DFT results

[r2SCAN+rVV10] CdLiCsTe2 [#119]: density = 5.06 g/cm³, energy relative to competing phases = -48 meV atom⁻¹, cohesive energy per atom = 2.81 eV/atom
[the Boltzmann equation for a metal (on r2SCAN's electron-phonon coupling, with PBEsol's spin-orbit correction)] In2ScTe4 [#166]: electron λ_mfp (300 K, r2SCAN, any SOC correction applied) = 2.1 nm, phonon contribution to the electrical resistivity at room temperature at the r2SCAN level, with any spin-orbit coupling (SOC) correction included = 191.11 uOhm cm, 300 K resistivity of 8-nm-wide square nanowires from r2SCAN, corrected for spin-orbit interaction where applicable = 192.6 uOhm cm, Drude relaxation time at room temperature (r2SCAN, with any spin-orbit correction) = 4.9 fs, resistivity anisotropy ρ_max/ρ_min (r2SCAN, with any spin-orbit correction) = 1.39, electrical resistivity due to phonon scattering at room temperature in the direction of highest conductivity (r²SCAN plus any spin-orbit coupling correction) = 155.23 uOhm cm